hydrogenated a-Si containing 10 atomic percent hydrogen (represented by H₁₂Si₁₀₈), reaction Si-Si + CH3OH → Si-OCH3 + H-Si of one molecule with one Si-Si bond, d(Si–Si) = 2.29 Å for a single typical bond, attacked Si: 2 H, 2 Si, leaving Si: 4 Si at 101/103/132° to the bond by r2SCAN on r2SCAN+rVV10 geometries (remark: the same calculation in r2SCAN+rVV10 missed its lab check on reaction energies; a learned potential made the glass; other bonds change too; some cells of the glass have a lower form; the attacked bond doesn't fully break) -> overall reaction energy from the free gas molecule and guest-free glass to the product (negative if downhill) 2.17 eV
beta-Ga₂O₃ [C2/m], Ce(Ga), octahedral Ga site, +1 charge state by DFT-PBEsol -> nearest-neighbor Ce–O distance (3 O atoms) 2.15 Å, stretching force constant between cerium and each of its 3 nearest oxygen atoms 9.3 eV/Å², d(Ce–O) for the 4th nearest O atom 2.27 Å, Ce–O stretching force constant for the 4th nearest O atom 5.7 eV/Å², 5th to 6th shortest Ce–O interatomic distance 2.30 Å, radial spring constant between cerium and the 5th to 6th closest oxygen atoms 4.6 eV/Å²
H-Ge(111) surface with each top Ge atom singly terminated, etch step (*Ge)SiH2(OH) + H2O(g) → *GeH + SiH2(OH)2(g) (H2O breaking the last Si-Ge back bond), A_cell = 1.25 nm² by transition-state theory on HSE06-D3(BJ)//r2SCAN+rVV10 (remark: r2SCAN+rVV10 missed its lab check on barriers) -> log10 of the forward rate per vacant site (s⁻¹) from the gas at a reactant partial pressure of 1 Torr and 25 °C -13.6, log10 of the forward rate per vacant site (s⁻¹) from the gas at a reactant partial pressure of 1 Torr and 250 °C -6.8, log10 of the forward rate per vacant site (s⁻¹) from the gas at a reactant partial pressure of 1 Torr and 600 °C -3.1, log10 of the rate constant in s⁻¹ for reaction from the adsorbed state at 25 °C -9.6, log10 of the rate constant in s⁻¹ for reaction from the adsorbed state at 250 °C -0.7, log10 of the rate constant in s⁻¹ for reaction from the adsorbed state at 600 °C 4.0
aqueous-phase scission of the germanium–oxygen bond in Ge(OH)-OGeOH (a molecular model for GeO) by HCl, microsolvated by 3 additional H2O, c(preassociated etchant) = 1 mol/L, competing associative path, not the lowest path found by ωB97M-V/C-PCM//B3LYP-D4 (remark: this method missed its lab check; rough, as a constrained structure stands in for a saddle) -> free energy of activation ΔG_act (25 °C, max. rise from reactants or any prior minimum) 25.4 kJ/mol
Ti_5 cluster on clean Si-Co-Si-trilayer-terminated CoSi₂(111), energetically best mounded or standing shape by r2SCAN+rVV10 -> minimum Ti–Ti distance within the cluster 2.55 Å, minimum distance to surface Co atoms 2.28 Å, cluster net charge from Bader analysis 3.54 e, cluster net spin magnetic moment from Hirshfeld analysis 4.6 μ_B, cluster–substrate binding energy excluding the relaxation of the detached cluster (positive = bound) 15.46 eV
an O vacancy with added F near the interface of amorphous Al2O3 on amorphous SiO2, 0.5 Å into the amorphous SiO2 from interface 1 by HISS (remark: one site in one model; includes a wider rearrangement of the stack; not checked against measurements) -> energy required to remove the F atom to a free neutral atom at fixed defect charge +1 7.40 eV, E_bind of F (isolated-atom reference, positive = stable against loss of the atom), EF at mid-gap of amorphous Al₂O₃ 6.28 eV, E_bind of F (isolated-atom reference, positive = stable against loss of the atom), EF at the amorphous Al₂O₃ CBM 5.97 eV
all-amorphous Al₂O₃-on-In₃GaZn₂O₈ stack, Al atom (bonded to 5 O at 1.80 to 2.01 Å; 3.2 Å from the defect's centre; 1.8 Å into the amorphous Al2O3 from the interface) at an O vacancy (charge +2; 2.1 Å into the amorphous Al2O3 from the interface) in a stack by r2SCAN ΔSCF on HSE06 geometries (remark: atoms' shifts narrowly missed their lab check; one small model of the interface; includes a wider rearrangement of the stack; atoms move off their sites; the frozen core made Al's shifts 12% off in test molecules) -> Al 2p binding energy shift with respect to the same atom without the defect 1.08 eV
clean Ge(001)-(2×1) under −3.0% biaxial strain, neutral Se atom on Ge's site, in-plane supercell area 1.20 nm² by HSE06-D3(BJ)//r2SCAN+rVV10 (remark: r2SCAN+rVV10 missed its lab check; includes a rearrangement of the surface; its electronic state is in doubt; may include the trapping of the dopant's carrier) -> energy of the atom in the fourth layer under a dimer row relative to the ninth layer -1.10 eV
clean alpha-Al₂O₃ (11̄02), ordered monolayer of the sulfonic acid C18H38O3S (R-SO3H → RSO3* + H*, R = octadecyl, H* on a surface anion), 2.74 × 10¹⁴ molecules/cm², 2 per cell by rev-vdW-DF2 (remark: not checked against measurements) -> reaction energy per molecule relative to the uncoated surface and gas-phase molecules (negative = favorable) -4.69 eV, grafting energy per unit area from the vapour onto the ungrafted surface (negative = favourable) -12.8 eV/nm²
single Cu adatom on Al(111) with Ag in a quarter of its top layer by transition-state theory on r2SCAN+rVV10 (remark: not checked against measurements; the added element's arrangement is assumed) -> site-to-site jump frequency per path along the easiest direction at 25 °C 6.4e+07 s⁻¹, site-to-site jump frequency per path along the easiest direction at 100 °C 5.5e+08 s⁻¹, site-to-site jump frequency per path along the easiest direction at 250 °C 6.3e+09 s⁻¹, site-to-site jump frequency per path along the easiest direction at 400 °C 2.4e+10 s⁻¹
amorphous InGaO_x (In/Ga = 3/1), Ga atom (bonded to 5 O; to 6 O without the defect; 2.11 Å from the defect) at an O vacancy holding one H (charge +1; as H on metal; the missing O was bonded to 3 In and 1 Ga; nearest metals In at 2.0 Å, In at 2.1 Å, Ga at 2.1 Å, In at 2.7 Å and Ga at 3.7 Å) by DFT-r2SCAN (remark: such values missed their lab check; a learned potential made the glass) -> C_Q(⁷¹Ga) 13.9 MHz, asymmetry parameter η of the electric field gradient tensor 0.87
cubic Y₂O₃ [Ia3̄], F(O)-Hᵢ associate, charge -1, spin 1/2, about C1 symmetry, nucleus: H with 4 Y at 2.30 to 2.43 Å, 1 F at 2.48 Å and 4 O at 2.55 to 2.63 Å, part of the defect, 4.5 Å from the atom with the most spin by DD-PBE0 on HSE06 geometries -> isotropic ¹H HFCC a_iso 0.20 MHz, axial component b of the ¹H hyperfine tensor (with A∥ = a + 2b) 0.38 MHz, spin-up minus spin-down electron count in the atom's Voronoi cell 0.000 electrons